Relaxed structures from a DFT study of N on O's site in ZrSiO4 (I41/amd)

They can include metastable forms and reference structures, such as a clean host or a free molecule. Learned potentials proposed many of the starting structures, and made any amorphous part.

A periodic cell (NO119Si30Zr30, charge +2, net moment 1 μB), relaxed in HSE06:
180
Lattice="-9.9342 3.3114 -8.982 3.3114 9.9342 8.982 9.9342 -3.3114 -8.982" pbc="T T T"
O 0.026 0.424 -16.818
Si 0.024 1.625 -15.73
O -1.201 1.639 -14.68
O 1.228 1.625 -14.638
O 3.325 -0.427 -13.791
O 0.021 3.763 -13.142
Zr 0.031 1.682 -12.746
O -2.059 1.846 -12.433
O -4.52 1.667 -12.334
O 2.102 1.654 -12.301
O 2.063 4.974 -11.647
Si -3.232 1.595 -11.376
Zr 6.654 -1.649 -11.213
Si 3.318 1.662 -11.224
Zr -0.007 4.969 -11.212
O -0.026 0.431 -10.825
O -6.595 2.858 -10.799
O -0.014 2.867 -10.796
O 3.319 0.444 -10.149
O -3.279 2.511 -10.075
O 3.302 2.878 -10.149
O 3.303 7.055 -10.145
Si -0.02 1.64 -9.731
Si 6.629 1.668 -9.721
Zr -3.308 5.008 -9.732
Zr 3.264 4.97 -9.718
O 5.426 -1.641 -9.314
O 7.864 -1.648 -9.32
O -5.38 4.942 -9.302
O -1.236 4.971 -9.285
O 1.189 4.989 -9.289
O 5.366 4.976 -9.3
O 1.2 1.643 -8.656
O -1.24 1.598 -8.645
O 5.411 1.672 -8.648
O 1.214 8.275 -8.635
Si 6.648 -1.638 -8.253
Zr 3.31 1.664 -8.239
Si -6.605 4.961 -8.232
Si -0.02 4.983 -8.2
Zr 3.315 8.271 -8.242
Zr -3.302 1.744 -8.081
O 3.295 -0.435 -7.83
O -3.296 3.788 -7.811
O 3.296 3.754 -7.813
O -3.315 6.202 -7.816
O 3.304 6.187 -7.793
O 6.64 -0.403 -7.194
O -6.601 3.746 -7.156
O -0.012 3.736 -7.156
O -6.612 6.18 -7.16
O 6.59 3.771 -7.132
O -0.013 6.187 -7.099
O 6.572 6.203 -7.132
Zr 0.022 1.626 -6.749
Zr 6.615 1.701 -6.741
Si -3.298 5.008 -6.719
Si 3.313 4.961 -6.727
Zr 0 8.319 -6.722
O 2.098 1.643 -6.32
O 8.715 1.64 -6.314
O -4.516 1.681 -6.27
O -2.092 1.672 -6.278
O 4.524 1.661 -6.324
O -2.085 8.247 -6.28
O -4.526 8.307 -6.323
O 2.089 8.298 -6.296
O 4.524 8.311 -6.308
O -4.518 4.971 -5.655
O 4.53 4.954 -5.651
O 8.7 5.034 -5.671
O 2.109 4.941 -5.64
O -2.085 4.994 -5.644
Zr 6.622 -1.539 -5.331
Si 3.316 1.647 -5.241
Si -3.301 1.671 -5.186
Si 9.931 1.666 -5.235
Zr 0.025 4.888 -5.22
Zr -6.605 4.976 -5.237
Zr 6.613 4.987 -5.215
Si -3.324 8.281 -5.23
Si 3.31 8.274 -5.232
O 6.59 0.495 -4.855
O 0.014 0.407 -4.84
O 0.022 2.827 -4.819
O 6.637 2.902 -4.788
O -6.642 7.065 -4.824
N 0.321 7.078 -4.752
O 6.634 7.078 -4.806
O -0.168 9.644 -4.835
O 3.309 0.433 -4.161
O 3.334 2.853 -4.154
O 9.911 2.887 -4.166
O -3.378 7.068 -4.155
O 3.413 7.058 -4.154
O -3.308 9.5 -4.155
O -3.289 2.891 -4.13
O 3.249 9.466 -4.116
Si -6.667 8.284 -3.755
Si 0.019 1.61 -3.747
Si 6.622 1.67 -3.737
Zr 3.326 4.938 -3.739
Zr -3.307 4.986 -3.726
Zr 9.935 4.975 -3.723
Si 6.679 8.294 -3.741
O 0.868 7.647 -3.624
Si -0.196 8.925 -3.428
O 1.242 4.88 -3.295
O -5.401 4.976 -3.318
O -1.192 4.995 -3.323
O 5.415 4.975 -3.308
O 7.846 4.981 -3.309
O -1.195 1.627 -2.672
O 1.231 1.621 -2.666
O -5.458 8.295 -2.67
O 7.871 8.288 -2.652
O 5.426 1.614 -2.638
O 7.826 1.611 -2.642
O -1.35 8.185 -2.623
O 5.461 8.298 -2.648
Zr 3.478 8.256 -2.273
Zr 3.317 1.641 -2.241
Si 0.015 4.933 -2.245
Si 6.632 4.976 -2.235
Zr -3.422 8.275 -2.235
O 0.3 9.857 -2.091
O 3.343 3.739 -1.821
O -3.287 3.765 -1.812
O 9.922 3.751 -1.814
O -3.321 6.197 -1.813
O 3.303 6.179 -1.836
O 9.946 6.182 -1.811
O -3.28 10.362 -1.813
O -0.019 3.736 -1.155
O 6.629 3.745 -1.165
O 0.031 6.164 -1.16
O 6.625 6.187 -1.155
Zr 0.024 1.626 -0.762
Si 3.314 4.959 -0.752
Si 9.934 4.967 -0.734
Zr 6.662 8.289 -0.723
Si -3.279 11.579 -0.735
Zr -0.137 8.103 -0.613
O 2.042 8.247 -0.472
O 4.503 8.27 -0.352
O 2.12 1.651 -0.335
O -2.137 8.287 -0.262
O 2.089 4.949 0.317
O -2.084 5.009 0.334
O 4.528 4.976 0.326
O 8.715 4.972 0.343
O -2.056 11.533 0.347
O -4.503 11.591 0.335
Si 3.237 8.264 0.68
Zr 0.003 4.895 0.779
Zr 6.625 4.986 0.762
Si -3.381 8.299 0.785
O -0.008 9.501 1.082
O 0.032 2.848 1.166
O -0.033 7.066 1.208
O 6.637 7.075 1.17
O 3.238 7.057 1.77
O 9.948 7.095 1.814
O 3.248 9.476 1.767
Zr 3.309 4.966 2.23
Si 6.607 8.295 2.242
Si -0.019 8.33 2.252
Zr -3.329 11.599 2.258
O 1.206 4.966 2.658
O 1.199 8.325 3.309
O 5.382 8.274 3.304
O 7.821 8.328 3.311
Zr 3.296 8.263 3.712
O 3.282 6.181 4.141
O 0.01 10.383 4.849
Zr 6.607 8.287 5.237
O 2.095 8.262 5.649
O 4.529 8.255 5.656
Si 3.31 8.26 6.728
O 3.315 9.476 7.806

A periodic cell (NO119Si30Zr30, charge +3, net moment 2 μB), relaxed in HSE06:
180
Lattice="-9.9342 3.3114 -8.982 3.3114 9.9342 8.982 9.9342 -3.3114 -8.982" pbc="T T T"
N 0.415 -0.059 -16.161
Si 0.092 1.644 -15.556
O -1.194 1.628 -14.61
O 1.269 1.801 -14.498
Zr -3.319 1.664 -14.218
O 3.321 -0.443 -13.818
O -0.03 3.775 -13.105
Zr 0.006 1.713 -12.629
O 2.11 1.618 -12.251
O -4.533 1.658 -12.293
O -2.098 1.687 -12.293
O 2.089 4.922 -11.639
Zr 6.613 -1.655 -11.247
Si 3.338 1.617 -11.206
Si -3.312 1.668 -11.222
Zr -0.009 4.992 -11.22
O 0.008 0.434 -10.758
O -6.652 2.854 -10.784
O 0.017 2.877 -10.764
O 3.284 7.041 -10.198
O 3.35 0.41 -10.125
O 3.333 2.834 -10.131
O -3.309 2.874 -10.135
Zr 3.315 4.887 -9.75
Si 6.644 1.644 -9.729
Si 0.021 1.654 -9.697
Zr -3.313 4.976 -9.729
O 5.444 -1.658 -9.322
O 7.891 -1.716 -9.32
O -5.42 4.964 -9.318
O -1.21 4.99 -9.313
O 1.23 5.011 -9.304
O 5.395 4.953 -9.302
O 1.185 8.277 -8.693
O 1.23 1.645 -8.616
O 5.434 1.646 -8.643
O -1.192 1.663 -8.62
Zr 3.216 8.082 -8.362
Zr -3.291 1.666 -8.253
Si 6.666 -1.664 -8.244
Zr 3.348 1.62 -8.217
Si -6.638 4.953 -8.247
Si 0.005 5.014 -8.242
O 3.324 -0.461 -7.81
O 3.294 3.719 -7.814
O -3.302 3.751 -7.811
O 3.357 6.146 -7.788
O -3.314 6.185 -7.819
O 6.653 -0.453 -7.16
O -6.642 3.745 -7.156
O 6.636 3.75 -7.15
O 0.015 3.797 -7.162
O -6.637 6.167 -7.168
O -0.005 6.216 -7.156
O 6.61 6.187 -7.15
Zr 6.63 1.645 -6.735
Zr 0.022 1.782 -6.732
Si 3.314 4.911 -6.724
Si -3.299 4.972 -6.739
Zr -0.085 8.294 -6.739
O 4.322 8.924 -6.354
O 2.101 1.633 -6.305
O 4.534 1.636 -6.313
O 8.737 1.607 -6.332
O -4.497 1.655 -6.328
O -2.072 1.658 -6.324
O 2.03 8.229 -6.348
O -4.553 8.273 -6.317
O -2.13 8.287 -6.31
O 4.531 4.926 -5.659
O -4.513 4.969 -5.66
O -2.084 4.977 -5.661
O 2.098 4.965 -5.656
O 8.739 4.981 -5.659
Si 3.322 1.639 -5.231
Si -3.277 1.663 -5.241
Si 9.936 1.65 -5.233
Zr -6.572 4.972 -5.204
Zr -0.002 5.014 -5.233
Zr 6.623 4.953 -5.245
Si -3.345 8.281 -5.231
Si 3.109 8.384 -5.181
O 0.004 0.447 -4.882
O 6.535 7.096 -4.869
O 6.626 0.437 -4.822
O 0.012 2.898 -4.841
O 6.639 2.865 -4.823
O -6.603 7.054 -4.816
O -0.03 7.084 -4.816
O -0.002 9.507 -4.816
O 3.391 7.116 -4.254
O -3.305 2.876 -4.17
O 3.319 2.864 -4.164
O 9.959 2.892 -4.191
O -3.323 7.067 -4.154
O -3.353 9.501 -4.158
O 3.321 0.428 -4.148
O 3.163 9.553 -4.097
Si 0.006 1.654 -3.802
Zr 3.318 4.947 -3.758
Si 6.629 1.652 -3.742
Zr -3.293 4.973 -3.739
Zr 9.912 4.981 -3.75
Si -6.63 8.258 -3.731
Si -0.018 8.295 -3.735
Si 6.598 8.281 -3.748
O -5.389 4.949 -3.312
O -1.204 4.98 -3.322
O 1.224 5.006 -3.325
O 5.399 4.972 -3.334
O 7.823 4.989 -3.34
O 5.411 1.648 -2.666
O -1.206 1.664 -2.716
O 1.215 1.659 -2.713
O 7.839 1.661 -2.66
O -5.419 8.251 -2.65
O -1.227 8.302 -2.654
O 1.212 8.257 -2.671
O 5.388 8.311 -2.668
O 7.828 8.251 -2.685
Si 6.61 4.971 -2.253
Zr 3.334 1.638 -2.249
Si 0.01 5.004 -2.25
Zr -3.325 8.27 -2.238
Zr 3.31 8.289 -2.246
O -3.286 3.738 -1.823
O 3.292 3.746 -1.839
O 9.903 3.765 -1.847
O -3.297 6.174 -1.819
O 3.306 6.19 -1.849
O 9.904 6.19 -1.846
O -3.336 10.365 -1.81
O 0.013 3.775 -1.173
O 6.611 3.756 -1.177
O -0.008 6.195 -1.151
O 6.607 6.185 -1.176
O 0.018 10.382 -1.166
Zr 0.012 1.724 -0.9
Si 3.294 4.964 -0.768
Si 9.885 4.979 -0.771
Zr -0.038 8.289 -0.754
Zr 6.666 8.26 -0.742
Si -3.345 11.572 -0.723
O 2.072 1.599 -0.343
O 2.084 8.238 -0.324
O 4.541 8.238 -0.315
O -2.106 8.282 -0.323
O -2.07 4.941 0.329
O 2.079 4.961 0.317
O 4.503 4.973 0.319
O 8.689 4.981 0.324
O -2.102 11.589 0.336
O -4.547 11.535 0.387
Zr 6.591 4.962 0.739
Si 3.309 8.138 0.698
Zr 0 4.986 0.76
Si -3.321 8.277 0.755
O 0.034 2.564 1.108
O -0.001 7.048 1.177
O 6.628 7.051 1.169
O 0 9.491 1.15
O 3.317 9.48 1.737
O 9.961 7.058 1.821
O 3.298 7.036 1.852
Zr 3.308 4.916 2.245
Si 0.008 8.285 2.235
Zr -3.19 11.599 2.238
Si 6.621 8.262 2.25
O 1.207 4.904 2.655
O 1.262 8.321 3.272
O 5.367 8.297 3.29
O 7.823 8.259 3.339
Zr 3.314 8.235 3.804
O 3.289 6.173 4.19
O 0.009 10.378 4.807
Zr 6.633 8.273 5.265
O 2.087 8.317 5.663
O 4.514 8.305 5.67
Si 3.298 8.31 6.739
O 3.301 9.495 7.872

A periodic cell (NO119Si30Zr30, charge +1), relaxed in HSE06:
180
Lattice="-9.9342 3.3114 -8.982 3.3114 9.9342 8.982 9.9342 -3.3114 -8.982" pbc="T T T"
N 0.384 -0.026 -16.256
Si 0.089 1.539 -15.591
O -1.189 1.659 -14.595
O 1.255 1.772 -14.503
Zr -3.293 1.653 -14.214
O 3.313 -0.429 -13.813
O -0.019 3.776 -13.104
Zr 0.004 1.702 -12.661
O 2.112 1.64 -12.254
O -4.53 1.655 -12.297
O -2.1 1.679 -12.287
O 2.095 4.952 -11.644
Zr 6.608 -1.663 -11.237
Si 3.338 1.641 -11.206
Si -3.317 1.661 -11.22
Zr -0.003 4.984 -11.222
O 0.007 0.447 -10.779
O -6.64 2.86 -10.788
O 0.012 2.885 -10.777
O 3.292 7.055 -10.196
O 3.351 0.429 -10.128
O -3.315 2.872 -10.137
O 3.339 2.86 -10.134
Si 6.637 1.643 -9.727
Si 0.017 1.662 -9.709
Zr 3.319 4.931 -9.744
Zr -3.31 4.971 -9.729
O 5.433 -1.663 -9.315
O 7.877 -1.722 -9.315
O -5.411 4.978 -9.315
O -1.211 4.971 -9.315
O 1.227 4.995 -9.304
O 5.407 4.958 -9.309
O 1.181 8.275 -8.678
O 5.428 1.649 -8.641
O -1.203 1.661 -8.641
O 1.234 1.654 -8.64
Zr 3.234 8.16 -8.32
Si 6.655 -1.673 -8.238
Zr 3.329 1.637 -8.218
Zr -3.289 1.655 -8.242
Si -6.633 4.969 -8.241
Si 0.002 4.97 -8.236
O 3.322 -0.452 -7.805
O 3.303 3.735 -7.814
O -3.31 3.751 -7.812
O -3.312 6.183 -7.818
O 3.366 6.163 -7.793
O 6.65 -0.455 -7.161
O 6.632 3.748 -7.154
O -6.605 3.759 -7.157
O 0.012 3.753 -7.165
O -6.641 6.185 -7.164
O -0.02 6.182 -7.157
O 6.609 6.186 -7.148
Zr 6.625 1.642 -6.735
Zr 0.014 1.658 -6.742
Si 3.316 4.935 -6.729
Si -3.307 4.969 -6.738
Zr -0.058 8.27 -6.735
O 4.322 8.855 -6.396
O 2.106 1.646 -6.308
O 4.535 1.647 -6.311
O 8.732 1.607 -6.331
O -4.52 1.654 -6.324
O -2.093 1.658 -6.322
O 1.993 8.129 -6.294
O -4.545 8.275 -6.317
O -2.124 8.28 -6.315
O 4.531 4.934 -5.659
O -4.518 4.976 -5.658
O -2.093 4.963 -5.659
O 2.1 4.971 -5.658
O 8.716 4.975 -5.667
Si 9.933 1.644 -5.235
Si -3.3 1.66 -5.242
Si 3.32 1.651 -5.231
Zr -6.596 4.987 -5.211
Zr -0.004 4.976 -5.247
Zr 6.622 4.962 -5.245
Si -3.334 8.276 -5.233
Si 3.144 8.373 -5.215
O 6.527 7.104 -4.868
O -0.001 0.446 -4.838
O 6.626 0.439 -4.822
O 0.005 2.882 -4.841
O 6.637 2.868 -4.823
O -6.606 7.072 -4.816
O -0.063 7.054 -4.806
O -0.002 9.488 -4.812
O -3.317 2.873 -4.167
O 3.32 2.874 -4.162
O 9.939 2.881 -4.186
O -3.318 7.061 -4.156
O 3.416 7.115 -4.244
O -3.329 9.49 -4.156
O 3.322 0.439 -4.15
O 3.175 9.542 -4.117
Si 0 1.666 -3.777
Zr 3.317 4.971 -3.758
Zr 9.928 4.971 -3.757
Si 6.597 8.292 -3.75
Si 6.629 1.654 -3.743
Zr -3.299 4.967 -3.741
Si -6.625 8.285 -3.739
Si -0.018 8.272 -3.736
O -5.39 4.962 -3.312
O -1.211 4.954 -3.316
O 1.22 4.987 -3.324
O 5.402 4.973 -3.331
O 7.825 4.993 -3.339
O -1.212 1.676 -2.694
O 1.215 1.672 -2.696
O 5.412 1.652 -2.666
O 7.838 1.66 -2.661
O 1.212 8.24 -2.672
O -5.411 8.274 -2.659
O 5.395 8.319 -2.662
O 7.826 8.257 -2.685
O -1.221 8.289 -2.648
Si 6.615 4.974 -2.252
Zr 3.331 1.649 -2.246
Si 0.007 4.985 -2.248
Zr -3.313 8.273 -2.238
Zr 3.311 8.294 -2.23
O 3.304 6.189 -1.852
O -3.299 3.736 -1.819
O 3.303 3.755 -1.837
O 9.909 3.759 -1.843
O -3.297 6.172 -1.818
O 9.909 6.185 -1.841
O -3.313 10.366 -1.823
O 0.012 3.761 -1.164
O 6.616 3.756 -1.177
O -0.007 6.178 -1.151
O 6.607 6.188 -1.174
O 0.01 10.376 -1.164
Zr 0.02 1.699 -0.856
Si 3.298 4.974 -0.765
Si 9.893 4.972 -0.766
Zr -0.004 8.278 -0.747
Zr 6.63 8.274 -0.74
Si -3.324 11.571 -0.734
O 2.095 1.63 -0.355
O -2.095 8.281 -0.318
O 2.098 8.274 -0.331
O 4.529 8.272 -0.327
O -2.075 4.938 0.329
O 2.08 4.961 0.316
O 4.509 4.977 0.319
O 8.689 4.971 0.32
O -2.09 11.592 0.333
O -4.517 11.515 0.37
Zr 6.598 4.967 0.742
Si 3.312 8.274 0.75
Zr 0.001 4.954 0.763
Si -3.313 8.279 0.754
O 0.012 2.568 1.123
O 0.001 7.035 1.176
O 6.625 7.057 1.169
O 0.004 9.48 1.161
O 3.303 7.057 1.825
O 9.962 7.05 1.829
O 3.316 9.49 1.824
Zr 3.309 4.963 2.242
Si 0.002 8.268 2.241
Zr -3.24 11.617 2.224
Si 6.632 8.267 2.255
O 1.204 4.91 2.654
O 1.216 8.275 3.318
O 5.412 8.27 3.328
O 7.849 8.267 3.329
Zr 3.313 8.281 3.735
O 3.294 6.19 4.168
O -0.001 10.378 4.811
Zr 6.627 8.273 5.247
O 2.086 8.318 5.657
O 4.521 8.311 5.663
Si 3.302 8.307 6.727
O 3.297 9.507 7.849

A periodic cell (NO119Si30Zr30, charge +2, net moment 1 μB), relaxed in HSE06:
180
Lattice="-9.9342 3.3114 -8.982 3.3114 9.9342 8.982 9.9342 -3.3114 -8.982" pbc="T T T"
O 0.555 -0.046 -16.118
Si 0.093 1.575 -15.558
O -1.192 1.566 -14.618
O 1.263 1.77 -14.5
Zr -3.316 1.653 -14.221
O 3.292 -0.43 -13.813
O -0.033 3.76 -13.119
Zr 0.004 1.699 -12.626
O 2.11 1.633 -12.254
O -4.534 1.652 -12.304
O -2.103 1.689 -12.296
O 2.091 4.936 -11.651
Zr 6.597 -1.659 -11.245
Si 3.338 1.621 -11.211
Si -3.321 1.669 -11.226
Zr -0.009 4.987 -11.227
O 0.008 0.453 -10.764
O -6.649 2.858 -10.793
O 0.011 2.887 -10.774
O 3.27 7.05 -10.201
O 3.348 0.417 -10.128
O 3.342 2.842 -10.14
O -3.322 2.877 -10.141
Zr 3.316 4.887 -9.765
Si 6.638 1.643 -9.73
Si 0.016 1.669 -9.698
Zr -3.309 4.974 -9.733
O 5.431 -1.661 -9.32
O 7.879 -1.723 -9.329
O -5.414 4.979 -9.323
O -1.207 4.979 -9.318
O 1.233 4.996 -9.31
O 5.398 4.954 -9.314
O 1.189 8.278 -8.698
O 5.429 1.642 -8.644
O -1.206 1.67 -8.638
O 1.235 1.662 -8.635
Zr 3.207 8.086 -8.379
Si 6.657 -1.674 -8.249
Zr 3.33 1.622 -8.215
Zr -3.292 1.665 -8.245
Si -6.632 4.969 -8.249
Si 0.008 4.977 -8.242
O 3.318 -0.46 -7.805
O 3.305 3.731 -7.823
O -3.308 3.755 -7.817
O -3.309 6.186 -7.821
O 3.358 6.16 -7.806
O 6.66 -0.463 -7.162
O 6.631 3.747 -7.159
O -6.604 3.76 -7.161
O 0.013 3.763 -7.167
O -6.643 6.183 -7.169
O 0.003 6.195 -7.166
O 6.598 6.186 -7.16
Zr 6.624 1.642 -6.741
Zr 0.014 1.662 -6.745
Si 3.314 4.922 -6.733
Si -3.298 4.972 -6.743
Zr -0.065 8.272 -6.735
O 2.082 8.196 -6.36
O 2.108 1.644 -6.31
O 4.537 1.64 -6.314
O 8.736 1.601 -6.343
O -4.512 1.665 -6.325
O -2.087 1.662 -6.324
O -4.541 8.274 -6.321
O -2.115 8.279 -6.312
N 4.43 8.927 -6.31
O 4.529 4.943 -5.667
O -4.51 4.976 -5.661
O -2.085 4.973 -5.664
O 2.099 4.971 -5.666
O 8.711 4.982 -5.671
Zr 0 4.976 -5.253
Si 3.322 1.646 -5.234
Si 9.931 1.64 -5.238
Si -3.292 1.665 -5.244
Zr -6.57 4.989 -5.215
Zr 6.618 4.959 -5.249
Si -3.333 8.276 -5.235
Si 3.131 8.374 -5.157
O 6.528 7.098 -4.869
O 0.001 0.445 -4.846
O 6.632 0.434 -4.828
O 0.008 2.887 -4.85
O 6.637 2.864 -4.83
O -6.604 7.068 -4.823
O -0.017 7.067 -4.822
O 0.015 9.487 -4.823
O 3.323 0.434 -4.152
O -3.313 2.877 -4.168
O 3.322 2.87 -4.165
O 9.938 2.875 -4.188
O -3.319 7.06 -4.159
O 3.369 7.101 -4.219
O -3.331 9.489 -4.158
O 3.143 9.544 -4.069
Si 0.001 1.668 -3.794
Zr 3.314 4.958 -3.752
Zr 9.919 4.975 -3.763
Si 6.587 8.284 -3.751
Si 6.63 1.651 -3.749
Zr -3.292 4.969 -3.741
Si -6.628 8.281 -3.746
Si -0.012 8.277 -3.737
O -5.389 4.951 -3.318
O -1.207 4.97 -3.321
O 1.221 4.987 -3.325
O 5.397 4.969 -3.335
O 7.821 4.988 -3.344
O 5.413 1.648 -2.673
O -1.211 1.678 -2.709
O 1.213 1.673 -2.708
O 7.839 1.658 -2.665
O 1.206 8.249 -2.66
O -5.418 8.268 -2.662
O -1.225 8.292 -2.662
O 5.383 8.308 -2.664
O 7.818 8.26 -2.69
Zr 3.337 1.643 -2.251
Si 0.008 5.002 -2.25
Si 6.611 4.971 -2.257
Zr -3.316 8.271 -2.244
Zr 3.304 8.284 -2.198
O -3.293 3.737 -1.823
O 3.294 3.747 -1.835
O 9.908 3.76 -1.848
O -3.301 6.173 -1.821
O 3.301 6.181 -1.845
O 9.898 6.188 -1.846
O -3.336 10.364 -1.822
O 0.009 3.781 -1.158
O 6.615 3.755 -1.18
O -0.006 6.196 -1.154
O 6.608 6.184 -1.177
O 0.007 10.385 -1.169
Zr 0.012 1.731 -0.904
Si 3.295 4.965 -0.762
Si 9.883 4.975 -0.776
Zr -0.011 8.297 -0.753
Zr 6.628 8.266 -0.74
Si -3.346 11.572 -0.739
O 2.083 1.608 -0.354
O -2.101 8.283 -0.327
O 2.093 8.275 -0.323
O 4.525 8.267 -0.321
O -2.073 4.942 0.325
O 2.076 4.959 0.318
O 4.506 4.97 0.32
O 8.696 4.969 0.326
O -2.113 11.588 0.328
O -4.564 11.531 0.354
Zr 6.594 4.964 0.737
Si -3.319 8.275 0.747
Zr 0.001 5.009 0.76
Si 3.309 8.273 0.757
O 0.027 2.478 1.105
O -0.004 7.053 1.175
O 6.623 7.05 1.167
O -0.002 9.493 1.158
O 9.965 7.042 1.813
O 3.298 7.056 1.83
O 3.316 9.491 1.826
Zr 3.311 4.962 2.239
Si -0.002 8.286 2.242
Zr -3.226 11.604 2.217
Si 6.625 8.259 2.253
O 1.201 4.905 2.647
O 1.211 8.281 3.317
O 5.409 8.265 3.331
O 7.847 8.258 3.324
Zr 3.309 8.282 3.732
O 3.289 6.19 4.169
O -0.003 10.381 4.808
Zr 6.62 8.27 5.248
O 2.078 8.332 5.662
O 4.515 8.317 5.669
Si 3.294 8.318 6.723
O 3.295 9.494 7.883

A periodic cell (NO119Si30Zr30, net moment 1 μB), relaxed in HSE06:
180
Lattice="-9.9342 3.3114 -8.982 3.3114 9.9342 8.982 9.9342 -3.3114 -8.982" pbc="T T T"
O 0.01 0.426 -16.779
Si 0.001 1.651 -15.712
O 1.215 1.641 -14.633
O -1.217 1.656 -14.64
Zr -3.311 1.652 -14.219
O 3.338 -0.438 -13.802
O -0.001 3.75 -13.142
Zr -0.001 1.658 -12.717
O 2.097 1.649 -12.302
O -4.522 1.655 -12.305
O -2.093 1.658 -12.303
O 2.095 4.962 -11.645
Zr 6.622 -1.66 -11.225
Si -3.308 1.654 -11.227
Si 3.313 1.653 -11.226
Zr 0 4.968 -11.225
O 0.006 0.439 -10.799
O -6.607 2.868 -10.82
O 0.006 2.871 -10.804
O 3.313 7.055 -10.157
O 3.314 0.438 -10.149
O -3.302 2.87 -10.15
O 3.312 2.869 -10.148
Si 0.009 1.656 -9.727
Si 6.624 1.652 -9.729
Zr -3.31 4.965 -9.73
Zr 3.312 4.965 -9.731
O 5.408 -1.658 -9.311
O 7.841 -1.664 -9.306
O -5.406 4.964 -9.31
O -1.213 4.964 -9.31
O 1.219 4.97 -9.305
O 5.406 4.965 -9.311
O -1.206 1.655 -8.65
O 1.224 1.657 -8.65
O 5.409 1.654 -8.652
O 1.205 8.276 -8.649
Si 6.622 -1.659 -8.231
Zr -3.293 1.653 -8.236
Zr 3.317 1.654 -8.232
Si -6.623 4.964 -8.234
Si 0.001 4.965 -8.23
Zr 3.311 8.275 -8.244
O 3.314 -0.442 -7.814
O -3.306 3.748 -7.813
O 3.315 3.755 -7.812
O -3.312 6.178 -7.813
O 3.32 6.19 -7.796
O 6.623 -0.442 -7.156
O -6.621 3.746 -7.16
O 0.003 3.749 -7.154
O 6.619 3.749 -7.154
O -6.627 6.177 -7.154
O -0.007 6.179 -7.152
O 6.622 6.18 -7.159
Zr 0.011 1.654 -6.733
Zr 6.624 1.653 -6.734
Si -3.31 4.963 -6.736
Si 3.312 4.965 -6.73
Zr -0.021 8.276 -6.738
O -4.494 1.652 -6.32
O -2.074 1.652 -6.311
O 2.102 1.655 -6.316
O 4.531 1.656 -6.316
O 8.719 1.652 -6.315
O -4.535 8.272 -6.315
O -2.109 8.274 -6.318
O 2.04 8.276 -6.296
N 4.536 8.276 -6.318
O -4.526 4.962 -5.659
O -2.096 4.962 -5.656
O 2.094 4.96 -5.656
O 4.526 4.974 -5.651
O 8.721 4.965 -5.658
Si -3.288 1.653 -5.235
Si 3.316 1.654 -5.238
Si 9.933 1.653 -5.237
Zr -6.62 4.96 -5.237
Zr -0.001 4.965 -5.236
Zr 6.625 4.967 -5.236
Si -3.321 8.273 -5.238
Si 3.234 8.276 -5.203
O 0.007 0.437 -4.816
O 6.624 0.439 -4.819
O 0.005 2.868 -4.817
O 6.624 2.87 -4.818
O -6.627 7.058 -4.818
O -0.017 7.057 -4.81
O 6.648 7.055 -4.82
O -0.016 9.493 -4.811
O 3.314 0.438 -4.164
O -3.303 2.867 -4.158
O 3.315 2.868 -4.16
O 9.935 2.869 -4.161
O -3.315 7.058 -4.161
O -3.317 9.489 -4.164
O 3.258 7.053 -4.14
O 3.257 9.498 -4.14
Si 0.003 1.653 -3.74
Si 6.625 1.654 -3.742
Zr -3.311 4.963 -3.74
Zr 3.308 4.96 -3.734
Zr 9.936 4.964 -3.741
Si -6.625 8.274 -3.741
Si -0.01 8.275 -3.737
Si 6.622 8.275 -3.75
O -5.405 4.968 -3.32
O -1.218 4.96 -3.318
O 1.213 4.96 -3.317
O 5.406 4.968 -3.321
O 7.839 4.961 -3.32
O -1.213 1.654 -2.662
O 1.218 1.654 -2.663
O 5.41 1.653 -2.664
O 7.84 1.654 -2.664
O -5.409 8.273 -2.665
O -1.223 8.274 -2.658
O 1.204 8.274 -2.655
O 5.4 8.276 -2.678
O 7.834 8.275 -2.662
Zr 3.314 1.65 -2.246
Si -0.002 4.961 -2.241
Si 6.622 4.965 -2.245
Zr -3.314 8.275 -2.246
Zr 3.305 8.276 -2.23
O -3.312 3.747 -1.822
O 3.31 3.747 -1.823
O 9.934 3.75 -1.825
O -3.31 6.179 -1.824
O 3.311 6.178 -1.816
O 9.931 6.179 -1.826
O -3.296 10.369 -1.838
O -0.001 3.746 -1.164
O 6.619 3.749 -1.168
O -0.002 6.177 -1.164
O 6.618 6.18 -1.168
O 0.009 10.372 -1.168
Zr 6.624 8.276 -0.752
Si -3.297 11.586 -0.762
Zr 0.002 1.651 -0.749
Si 3.309 4.961 -0.744
Si 9.929 4.965 -0.747
Zr -0.003 8.275 -0.746
O 2.097 1.649 -0.33
O -2.097 8.274 -0.325
O 2.097 8.275 -0.324
O 4.528 8.275 -0.327
O -2.095 4.963 0.331
O 2.093 4.96 0.332
O 4.524 4.96 0.333
O 8.708 4.964 0.324
O -4.512 11.586 0.301
O -2.074 11.586 0.312
Zr 6.616 4.964 0.749
Si -3.314 8.274 0.749
Zr -0.001 4.962 0.752
Si 3.314 8.275 0.753
O 0.003 2.862 1.171
O 0 7.059 1.171
O 6.622 7.06 1.167
O 0.005 9.49 1.169
O 3.312 7.059 1.828
O 9.927 7.062 1.829
O 3.316 9.491 1.828
Zr 3.308 4.962 2.248
Si 0.002 8.275 2.247
Si 6.623 8.276 2.244
Zr -3.257 11.586 2.222
O 1.213 4.962 2.668
O 1.218 8.276 3.324
O 5.408 8.275 3.321
O 7.838 8.276 3.323
Zr 3.314 8.275 3.744
O 3.309 6.178 4.164
O 0.01 10.371 4.823
Zr 6.627 8.274 5.235
O 2.098 8.275 5.659
O 4.531 8.274 5.658
Si 3.315 8.275 6.734
O 3.314 9.494 7.807
